Simulation summary

| Formula | Symmetry | System | Method | Remark | Result |
|---|---|---|---|---|---|
| Hg-1223 (HgBa2Ca2Cu3O8) | - | uniaxially strained by +2.4% along [100] | MACE-MPA-0 (machine-learned potential) | - | E_strain 3.824 meV atom⁻¹; uniaxial stress (+ tensile, − compressive) 3.259 GPa |
| orthorhombic ZnSiN2 | Pna21 | -1% uniaxial strain along [001] | LDA | - | computed E_g^dir 3.945 eV |
| Eu4CaO5 | I4/m | - | PBE+U | - | unit-cell parameter a 8.067 angstrom; cell length c 5.115 angstrom |
| MgGeN2 | P3m1 | +2% biaxial strain in the (0001) plane | PET-OMAD-S (machine-learned potential) | without LO-TO splitting | highest optical phonon frequency at Γ 791 cm-1 |
| CoNiO2 | P4/mmm | - | PBE | not the ground state; doubtful | atomic volume 9.5 Å³ per atom |
| copper scandium oxide | P-6m2 | - | r2SCAN | doubtful: it includes the strain energy of another functional's geometry | E_f -2.23 eV/atom |
| 2H-tungsten diselenide | - | -1% equibiaxial strain in (0001) | LDA | - | E_strain 3.121 meV atom⁻¹; avg. in-plane stress (+ = tension) -2.556 GPa |
| LiAgTa2O6 | R3 | -1.5% biaxial strain parallel to (0001), zero out-of-plane strain | PBE | - | CBM effective mass 0.91 mₑ |
| Hf2GeSiTe2 | P-4m2 | +3% equibiaxial strain in (001) | PBE | - | DOS near E_F (about ±0.2 eV) 0.192 states/eV per atom |
| PdCoSi2 | P21/m | - | PBE | doubtful: the k-mesh, or the interpolation on it, may be too coarse | DOS near E_F (about ±0.2 eV) 0.317 states/eV per atom |
| Sc2TaSbN4 | P-6m2 | - | PET-MAD-S 1.6 (machine-learned potential) | - | wavenumber of the lowest-lying optical phonon at the Brillouin zone centre (negative if imaginary) -110.1 cm-1 |
| lithium yttrium bromide | Fm-3m | - | r2SCAN | doubtful | hole eff. mass (directional harmonic avg.) 1.222 mₑ |